Within r2SCAN meta-GGA, tungsten diffusing by the vacancy mechanism in Mo₃Al in Pm3̄n (on Mo's site, paired with a vacancy of Mo) (remark: not checked against measurements; activation energies built on it missed their lab check) is found to have a migration energy along [100] of 3.53 eV, an upper bound on the barrier to 3D long-range migration, Em of 3.70 eV and a maximum saddle-point energy of the dopant-moving jumps, with the lowest dopant–vacancy pair as zero of 3.53 eV.
The etch step (*Si)2(*SiH)SiH + F2(g) → (*Si)(*SiH)SiHF + *SiF (F2 breaking the Si-Si back bond; doped with P; P in place of a subsurface Si, two bonds from the site) on Si(100)-(2×1):H with one H per dimer atom (1.18 nm² cell) was studied in r2SCAN+rVV10 (remark: for very heavy doping, and the dopant's effect is uncertain by about 0.1 eV), where its new Si-F bond length in the product, shorter of two equals 1.61 Å and its new Si–F bond length in the final state, longer of the two equals 1.63 Å.
Within DD-RSH-CAM, interstitial P in ZrSiO4 in I41/amd (remark: a lower state may be missing; the guest may have taken a host atom's site; a further charge may be stable; this method missed its lab check) is found to have a max. stable charge state q of 5 e.
Within r2SCAN on HSE06 geometries, a Ru_Al center in 2H-aluminium nitride (charge -2, spin 3/2, about C3v symmetry, nucleus: Al with 4 N at 1.87 to 1.91 Å, 5.26 Å from the atom with the most spin, mean of 6 alike) (remark: the isotropic part lacks core polarization) is found to have an isotropic hyperfine parameter a for ²⁷Al of 1.89 MHz and a b(²⁷Al) = (A∥ − A_iso)/2 of 0.22 MHz.
Diffusion of interstitial vanadium in hafnium diboride (HfB₂) in P6/mmm was studied in RPBE on r2SCAN geometries (remark: not checked against measurements; may not be converged with the cell's size), where its transition-state solution energy of V, highest saddle, vs. elemental bulk V equals 12.07 eV.
A vacancy of O next to a vacancy of O in HfZrO4 in Pc (on the O site with 2 Hf + 1 Zr neighbours at a mean 2.11 Å and the O site with 2 Hf + 2 Zr neighbours at a mean 2.19 Å, net spin 1 μB at charge +3 and 0 μB at charge +2, in a metastable form at charge +3) was studied in HSE06 hybrid DFT (remark: one charge is never the lowest (negative U); the pair isn't bound at some charges; the host also self-traps holes; such energies were too low in their lab check), where its vertical emission energy for radiative capture of a hole by the defect in charge state +2 equals 2.55 eV and its vertical photoionisation energy for hole release from charge state +3 equals 4.52 eV.
The (Be_B + v_N) complex in hexagonal boron nitride (at the measured lattice, charge +1, spin 1/2, about Cs symmetry, nucleus: N with 3 B at 1.38 to 1.48 Å, 1.38 Å from the atom with the most spin, mean of 2 alike, the higher in isotropic coupling's size of 2 such) was studied in r2SCAN on HSE06 geometries (remark: this charge is never the stable one; in a test radical the isotropic part was over 25% off the all-electron value), where its ¹⁴N Fermi contact hyperfine constant equals 8.20 MHz and its ¹⁴N anisotropic hyperfine constant b (A∥ = a + 2b) equals 2.29 MHz.
The (Si_La + Y_La) complex in hexagonal lanthanum sesquioxide (charge 0, spin 1/2, about Cs symmetry, nucleus: La with 7 O at 2.37 to 2.75 Å, 7.0 Å from the atom with the most spin) was studied in PBEsol on HSE06 geometries (remark: this charge is never the stable one), where its N↑ − N↓ in the atom's Voronoi cell equals 0.005 electrons.
Within r2SCAN+rVV10, the band of the bend of OH bonded to Hf and Si (one mode per cell) at the reacting site after the step B-O-H* + HfCl4 → B-O-HfCl3* + HCl (earlier: BCl3 binds at O-H and loses Cl as HCl, then H2O replaces the grafted group's Cl with OH, releasing HCl (twice)) on α-cristobalite SiO2(101) with 4.9 single silanols per nm² (1.6 nm² cell) (remark: such values missed their lab check in r2SCAN+rVV10; the product may have lower forms) is found to have a harmonic frequency ω of 1030 cm^-1 and a harmonic frequency with H replaced by D of 795 cm^-1.
cyclo[C(CH₃)(NCH₃)N(CH₃)Si](ads) on Ni(111) was studied in rev-vdW-DF2 (remark: a bond is so stretched that an adsorbate may be little more than its pieces; some starts fell apart, so it may be short-lived), where its shortest interfacial N–Ni bond, adsorbate N to surface Ni equals 1.94 Å, its shortest interfacial C–Ni bond, adsorbate C to surface Ni equals 1.99 Å, its shortest interfacial Si–Ni bond, adsorbate Si to surface Ni equals 2.15 Å, its longest C–N bond in the adsorbed species equals 1.48 Å, its r(C–C) within the adsorbate equals 1.52 Å and its Si–N bond length in the adsorbate equals 1.73 Å.
Within r2SCAN meta-GGA, a Ta vacancy in a stack of amorphous SiO2 between TaN(001) electrodes with 4.0 more O per nm² (in the electrode's outer plane at interface 1, at a site bonded to 5 N + 1 O, 8.0×10¹³ per cm²) (remark: one site in one model; includes another atom's leaving its site; only its sign was checked against measurements) is found to have a ΔSBH for electrons (positive = increase in effective work function) of -0.07 eV.
Within HSE06 ΔSCF on r2SCAN geometries, a Ga atom (with a share of the trapped electrons; neighbours O at 1.89, 1.93 and 1.96 Å; nearest metal Ga at 2.44 Å; 1.55 Å from the defect) at an O vacancy (charge 0; the missing O was bonded to 2 Ga and 1 Zn; nearest metals Ga at 1.6 Å, Ga at 1.9 Å, Zn at 2.6 Å, Ga at 3.0 Å and Ga at 3.1 Å) in amorphous 1:2:1 indium-gallium-zinc oxide (remark: not checked against measurements; a learned potential made the glass) is found to have a Ga 2p core-level binding energy shift relative to the Ga average in the defect-free film of -0.07 eV.
Within r2SCAN meta-GGA, an H atom (neighbours Zn at 1.65 Å (which has 4 O), Zn at 1.67 Å (3 O); nearest O at 2.67 and 2.73 Å) at an O vacancy holding one H (charge -1; as H on metal; the missing O was bonded to 4 Zn; nearest metals Zn at 1.7 Å, Zn at 1.8 Å, Zn at 2.3 Å, Zn at 3.2 Å and Zn at 3.4 Å) in amorphous indium zinc oxide with an atomic In:Zn ratio of 1:2 (remark: such values missed their lab check, which had only other elements; a learned potential made the glass; it may ionize in a larger cell; metals trap two of the electrons, and in HSE06 such forms are almost never as stable as charge +1; includes a lasting rearrangement of the glass) is found to have a ²H quadrupole coupling constant C_Q of 0.084 MHz and a quadrupolar asymmetry of 0.08.
Within r2SCAN meta-GGA, an O atom (bonded to 2 In and 1 Ga; to 2 In, 1 Ga and 1 Zn without the defect; 3.22 Å from the defect) at an O vacancy with one H 4.6 Å away (charge +1; as H on metal; the missing O was bonded to 1 In and 3 Zn; the metals nearest to the vacant site are Zn at 1.9 Å, Zn at 2.3 Å, In at 2.6 Å, Zn at 2.9 Å and Ga at 3.2 Å) in amorphous InGaZnO4 (cooled at 270 K/ps) (remark: such values missed their lab check; a learned potential made the glass; includes a lasting rearrangement of the glass) is found to have a ¹⁷O quadrupolar coupling constant C_Q of 2.51 MHz and a quadrupolar asymmetry of 0.59.
Within RPBE//rev-vdW-DF2, the N₂H₄* → NH₂NH* + H* step on the (101̄5) facet of Ru precovered with 1.2 DMPD per nm² (1.69 nm² cell, dmpd: 2,4-dimethylpentadienyl) (remark: not checked against measurements) is found to have a reaction energy for separately adsorbed reactants and products of -0.51 eV.
CO adsorbed on the (101̄0) face of β-Si₃N₄ carrying 4.5 × 10¹⁴ cm⁻² NH₂ and 4.5 × 10¹⁴ cm⁻² NH (coverage 0.76 per nm², intact) was studied in rev-vdW-DF2//r2SCAN+rVV10 (remark: not checked against measurements), where its Ead (negative values indicate attraction to the surface) equals -0.19 eV.
Within DFT (PBEsol), the band of the rock of PH2 bonded to Ge (one mode per cell) at the reacting site after the step PH3(g) → PH2* + H* (at the two atoms of one dimer (bare Ge and bare Ge)) on bare germanium (001) surface with a 2×1 reconstruction (2.6 nm² cell) (remark: the product may have lower forms) is found to have a harmonic frequency ω of 641 cm^-1.
Decohesion between adjacent (110) planes in boron monoarsenide (BAs) in F4̄3m (cut between atomic planes 1.69 Å apart, with B and As outermost on both sides) was studied in r2SCAN meta-GGA (remark: not checked against measurements), where its relaxed cleavage energy (sum over both faces, 1×1 cell) equals 3.15 J/m2, its unrelaxed cleavage energy (total for both faces) equals 4.97 J/m2, its ideal cleavage strength (rigid separation) equals 36.4 GPa, its separation δ at maximum traction equals 0.6 Å and its unrelaxed cleavage energy per broken bond equals 2.51 eV.
Within binary-encounter-Bethe (BEB) theory on G0W0 levels//ωB97X-D3(BJ), gaseous W(SiMe3)F5 (name: pentafluoro(trimethylsilyl)tungsten) (remark: not checked against measurements) is found to have a maximum total ionisation cross section by electron impact of 22.2 Å² and an incident electron energy at maximum ionization cross section of 90 eV.
Within PBEsol ΔSCF on r2SCAN+rVV10 geometries, a surface O atom (bonded to H and 3 Mg, and to Hf of the adsorbate; donating 2 H bonds to O; 0.4 Å above the adsorbate-free surface's top heavy atom) beside intact adsorbed Hf(NMe2)4 on hydroxylated MgO(111), with 13.1 bridging OH per nm² (coverage 1.09 per nm²) (remark: its lab check passed, but had no case like this) is found to have a binding energy Eb of the oxygen 1s level with respect to the vacuum level of the surface without adsorbates (calibrated to one measured line) of 533.95 eV and a binding energy offset of the oxygen 1s photoemission peak from the substrate's own peak of 1.58 eV.
Within PBEsol ΔSCF on r2SCAN+rVV10 geometries, a W atom (in Cl2OW; bonded to O and 2 Cl, and to 2 Rh of the surface) of reacted WOCl4 (split into Cl2OW (on Rh) and 2 × Cl (on Rh)) on uncovered (111) face of rhodium (coverage 1.01 per nm²) (remark: its lab check passed, but had no case like this; its calibration, in a metal, may not carry over; other products may be lower; less sure for a transition metal in a compound) is found to have an EB(W 4f7/2) (EF = 0, calibrated to one experimental line) of 32.71 eV.
Within r2SCAN molecular dynamics, the recoil ejection of O from the surface of initially bare cubic TaN(100), then modified (N replaced by O: 5.2 per nm²) (kick along the outward normal to the O atom, which has 2 O-Ta bonds to the surface and is outermost, 0.77 nm² cell at 0 K, one trajectory after a recoil of 9.127 eV) is found to have an O height change z(5.32 fs) − z(0) of 0.54 Å, an O height change z(11.77 fs) − z(0) of 1.06 Å, an O height change z(20.36 fs) − z(0) of 1.58 Å, an O height change z(29.19 fs) − z(0) of 2.00 Å, an O height change z(43.96 fs) − z(0) of 2.58 Å and an O height change z(58.46 fs) − z(0) of 3.05 Å.
Within DFT (PBEsol), substitutional Al on the Ru site at the Σ3 (111)[11̄0] symmetric tilt grain boundary of CsCl-type RuAl (one antisite atom per 0.62 nm²) (remark: not checked against measurements) is found to have an energy of the solute at its most stable segregation site minus that on a substitutional site in bulk RuAl of -0.51 eV.
Within r2SCAN+rVV10 on rev-vdW-DF2 geometries, an ordered monolayer of the phosphonic acid C6H7O3P (R-PO(OH)2 → RPO3H* + H*, R = phenyl, H* on a surface anion) on bare rutile SnO2(110) (4.66 molecules per nm², 2 per cell) (remark: not checked against measurements; sensitive to the slab's thickness; not every molecule is bonded to the surface; protons moved, so the layer isn't quite the equation's product) is found to have an energy of reaction per attached molecule starting from the unfunctionalised substrate and the gas (negative if downhill) of -3.09 eV.